Calculated properties

Heusler GaNi$_2$Ti; PET-OMAD-S (machine-learned potential); shear modulus (Hill average): 50.27 GPa; Young's modulus (Hill average): 137.2 GPa; elastic constant C11: 194.4 GPa; elastic constant C12: 156.9 GPa; elastic constant C44: 94.89 GPa; Poisson's ratio (Hill average): 0.365
AuAl4Si in P4/mmm; PET-OMat-S (machine-learned potential); shear modulus (Hill average): 33.91 GPa; Young's modulus (Hill average): 90.41 GPa; elastic constant C11: 138.7 GPa; elastic constant C12: 55.42 GPa; elastic constant C13: 71.08 GPa; elastic constant C33: 142.4 GPa
Al$_6$MnReRh$_4$ in I4/mmm; PET-OMat-S (machine-learned potential); shear modulus (Hill average): 93.89 GPa; Young's modulus (Hill average): 240.1 GPa; highest zone-centre vibration of the computed cell: 377.7 cm⁻¹; energy of mixing from MnRh2Al3 and ReRh2Al3 in the P4/mmm structure: -20.28 meV/atom; Poisson's ratio (Hill average): 0.278; longitudinal speed of sound in a polycrystal: 6.088 km/s
Be$_6$OTe$_5$ in P31m; PET-OMAD-S (machine-learned potential); shear modulus (Hill average): 45.50 GPa; Young's modulus (Hill average): 112.0 GPa; highest zone-centre vibration of the computed cell: 615.7 cm⁻¹; energy of mixing from BeO and BeTe in the P63mc structure: 176.8 meV/atom; Poisson's ratio (Hill average): 0.231; longitudinal speed of sound in a polycrystal: 4.988 km/s
InGa2Al2N5 in I-4m2; PET-OMat-S (machine-learned potential); shear modulus (Hill average): 94.15 GPa; Young's modulus (Hill average): 237.2 GPa; elastic constant C11: 317.1 GPa; elastic constant C12: 46.91 GPa; elastic constant C13: 129.3 GPa; elastic constant C33: 233.1 GPa
AgAl$_2$Ba in R-3m; PET-OMat-S (machine-learned potential); shear modulus (Hill average): 21.50 GPa; Young's modulus (Hill average): 54.59 GPa; elastic constant C11: 89.37 GPa; elastic constant C12: 31.74 GPa; elastic constant C13: 17.19 GPa; elastic constant C33: 57.62 GPa
InZnZr$_2$ in Cmmm; PET-OMAD-S (machine-learned potential); shear modulus (Hill average): 49.76 GPa; Young's modulus (Hill average): 128.7 GPa; Poisson's ratio (Hill average): 0.293; longitudinal speed of sound in a polycrystal: 4.703 km/s; transverse speed of sound in a polycrystal: 2.546 km/s; elastic Debye temperature: 313.7 K
AuBaNaSe$_2$ in P2/c; MACE-MPA-0 (machine-learned potential); shear modulus (Hill average): 11.54 GPa; Young's modulus (Hill average): 30.54 GPa; Poisson's ratio (Hill average): 0.323; longitudinal speed of sound in a polycrystal: 2.824 km/s; transverse speed of sound in a polycrystal: 1.444 km/s; elastic Debye temperature: 153.4 K
AsLa$_6$P$_3$Se$_2$ in C2; SevenNet-0 (machine-learned potential); shear modulus (Hill average): 29.20 GPa; Young's modulus (Hill average): 76.65 GPa; highest zone-centre vibration of the computed cell: 250.6 cm⁻¹; energy of mixing from La3As2Se and La3P2Se in the Immm structure: 0.607 meV/atom; Poisson's ratio (Hill average): 0.312; longitudinal speed of sound in a polycrystal: 4.349 km/s
Cd$_3$S$_4$TeZn$_2$ in R3m; Stillinger-Weber (force field); shear modulus (Hill average): 38.00 GPa; Young's modulus (Hill average): 97.74 GPa; elastic constant C11: 138.5 GPa; elastic constant C12: 52.26 GPa; elastic constant C13: 44.70 GPa; elastic constant C33: 126.0 GPa
CuNi$_2$W in I-4m2; MACE-MPA-0 (machine-learned potential); shear modulus (Hill average): 87.47 GPa; Young's modulus (Hill average): 232.6 GPa; elastic constant C11: 285.4 GPa; elastic constant C12: 202.2 GPa; elastic constant C13: 183.9 GPa; elastic constant C33: 341.2 GPa
Au$_4$PdYb in F-43m; GGA-PBEsol; shear modulus (Hill average): 47.64 GPa; Young's modulus (Hill average): 128.0 GPa; elastic constant C11: 183.6 GPa; elastic constant C12: 112.6 GPa; elastic constant C44: 57.99 GPa; Poisson's ratio (Hill average): 0.343
HfK$_2$Se$_2$SnTe$_2$ in P2/m; GGA-PBEsol; shear modulus (Hill average): 20.82 GPa; Young's modulus (Hill average): 51.64 GPa; highest zone-centre vibration of the computed cell: 168.8 cm⁻¹; energy of mixing from K2SnHfSe4 and K2SnHfTe4 in the P2/m structure: 27.46 meV/atom; Poisson's ratio (Hill average): 0.240; longitudinal speed of sound in a polycrystal: 3.373 km/s
Cd3PbSn2S6 in Pm; GGA-PBEsol; shear modulus (Hill average): 22.74 GPa; Young's modulus (Hill average): 59.87 GPa; highest zone-centre vibration of the computed cell: 261.2 cm⁻¹; Poisson's ratio (Hill average): 0.316; longitudinal speed of sound in a polycrystal: 3.719 km/s; transverse speed of sound in a polycrystal: 1.928 km/s
MgO$_6$Sc$_2$Sn in R3; MACE-MPA-0 (machine-learned potential); shear modulus (Hill average): 77.16 GPa; Young's modulus (Hill average): 198.2 GPa; elastic constant C11: 273.9 GPa; elastic constant C12: 122.4 GPa; elastic constant C13: 91.10 GPa; elastic constant C33: 233.5 GPa
As$_2$Ga$_5$N$_2$Sb in R3m; GGA-PBEsol; shear modulus (Hill average): 29.67 GPa; Young's modulus (Hill average): 79.14 GPa; elastic constant C11: 109.8 GPa; elastic constant C12: 67.73 GPa; elastic constant C13: 49.00 GPa; elastic constant C33: 168.2 GPa
Al$_3$MgSr in I-4m2; PET-MAD-S 1.6 (machine-learned potential); shear modulus (Hill average): 33.84 GPa; Young's modulus (Hill average): 81.54 GPa; elastic constant C11: 82.88 GPa; elastic constant C12: 21.12 GPa; elastic constant C13: 30.56 GPa; elastic constant C33: 85.09 GPa
PbTa$_2$ in I4/mmm; PET-MAD-S 1.6 (machine-learned potential); shear modulus (Hill average): 56.08 GPa; Young's modulus (Hill average): 147.6 GPa; elastic constant C11: 223.0 GPa; elastic constant C12: 138.4 GPa; elastic constant C13: 82.57 GPa; elastic constant C33: 175.4 GPa
BrCl$_5$GeRb$_2$ in I4mm; PET-OMAD-S (machine-learned potential); shear modulus (Hill average): 7.38 GPa; Young's modulus (Hill average): 18.53 GPa; elastic constant C11: 23.35 GPa; elastic constant C12: 5.63 GPa; elastic constant C13: 9.22 GPa; elastic constant C33: 19.25 GPa
Mg3HgS4 in P-43m; MACE-MPA-0 (machine-learned potential); shear modulus (Hill average): 18.16 GPa; Young's modulus (Hill average): 49.00 GPa; elastic constant C11: 66.88 GPa; elastic constant C12: 47.94 GPa; elastic constant C44: 28.02 GPa; Poisson's ratio (Hill average): 0.349
BrIOSr$_2$ in Ima2; SevenNet-l3i5+D3(BJ) (machine-learned potential); shear modulus (Hill average): 6.20 GPa; Young's modulus (Hill average): 17.38 GPa; highest zone-centre vibration of the computed cell: 455.6 cm⁻¹; energy of mixing from Sr2OI2 and Sr2OBr2 in the Ibam structure: 9.184 meV/atom; Poisson's ratio (Hill average): 0.401; longitudinal speed of sound in a polycrystal: 2.889 km/s
Li$_2$NbO$_4$Ta in P-3m1, (2+2) SL; PET-OMat-S+D3(BJ) (machine-learned potential); shear modulus (Hill average): 100.8 GPa; Young's modulus (Hill average): 250.8 GPa; Poisson's ratio (Hill average): 0.245; longitudinal speed of sound in a polycrystal: 6.205 km/s; transverse speed of sound in a polycrystal: 3.608 km/s; elastic Debye temperature: 564.1 K
AgCuInSc in F-43m; PET-MAD-S 1.6 (machine-learned potential); shear modulus (Hill average): 32.40 GPa; Young's modulus (Hill average): 86.09 GPa; elastic constant C11: 101.3 GPa; elastic constant C12: 74.86 GPa; elastic constant C44: 58.09 GPa; Poisson's ratio (Hill average): 0.329
AlTaTiW in Pmmm; PET-MAD-S 1.6 (machine-learned potential); shear modulus (Hill average): 65.78 GPa; Young's modulus (Hill average): 175.1 GPa; Poisson's ratio (Hill average): 0.331; longitudinal speed of sound in a polycrystal: 4.816 km/s; transverse speed of sound in a polycrystal: 2.421 km/s; elastic Debye temperature: 319.0 K
Al$_2$HfPt$_4$Y in P-6m2; PET-OMat-S (machine-learned potential); shear modulus (Hill average): 53.28 GPa; Young's modulus (Hill average): 142.5 GPa; elastic constant C11: 230.3 GPa; elastic constant C12: 130.5 GPa; elastic constant C13: 92.60 GPa; elastic constant C33: 224.2 GPa
ZrRuNiIn in F-43m; MACE-MPA-0 (machine-learned potential); shear modulus (Hill average): 39.07 GPa; Young's modulus (Hill average): 107.7 GPa; elastic constant C11: 169.2 GPa; elastic constant C12: 136.6 GPa; elastic constant C44: 69.17 GPa; Poisson's ratio (Hill average): 0.378
S$_3$Te$_2$Zn$_5$ in I-4m2; GGA-PBEsol; shear modulus (Hill average): 28.87 GPa; Young's modulus (Hill average): 75.46 GPa; elastic constant C11: 114.4 GPa; elastic constant C12: 31.56 GPa; elastic constant C13: 52.45 GPa
Al$_2$NP in Pmc2$_1$; PET-OMat-S (machine-learned potential); shear modulus (Hill average): 63.94 GPa; Young's modulus (Hill average): 163.0 GPa; Poisson's ratio (Hill average): 0.274; Vickers hardness (empirical estimate): 9.655 GPa; longitudinal speed of sound in a polycrystal: 8.665 km/s; transverse speed of sound in a polycrystal: 4.832 km/s
CdMg$_3$O$_4$ in C2/m; MACE-MPA-0 (machine-learned potential); shear modulus (Hill average): 80.46 GPa; Young's modulus (Hill average): 202.1 GPa; Poisson's ratio (Hill average): 0.256; longitudinal speed of sound in a polycrystal: 7.115 km/s; transverse speed of sound in a polycrystal: 4.074 km/s; elastic Debye temperature: 612.0 K
Ag$_3$HgTi$_4$ in I4/mmm; MACE-MPA-0 (machine-learned potential); shear modulus (Hill average): 37.60 GPa; Young's modulus (Hill average): 101.4 GPa; elastic constant C11: 146.2 GPa; elastic constant C12: 81.16 GPa; elastic constant C13: 100.4 GPa; elastic constant C33: 156.3 GPa
Cd$_3$Pd$_2$ in P-3m1; MACE-MPA-0 (machine-learned potential); shear modulus (Hill average): 21.63 GPa; Young's modulus (Hill average): 58.85 GPa; elastic constant C11: 99.44 GPa; elastic constant C12: 62.95 GPa; elastic constant C13: 42.12 GPa; elastic constant C33: 140.0 GPa
Br$_4$Cs$_2$I$_2$Sn in I4/mmm; PET-OMat-S+D3(BJ) (machine-learned potential); shear modulus (Hill average): 5.76 GPa; Young's modulus (Hill average): 14.93 GPa; elastic constant C11: 20.21 GPa; elastic constant C12: 5.43 GPa; elastic constant C13: 10.60 GPa; elastic constant C33: 16.50 GPa